DFT results

We ran GGA-PBE on Mg₃ZnO₄ (Pm3̄m) and found that its K0 is 162 GPa.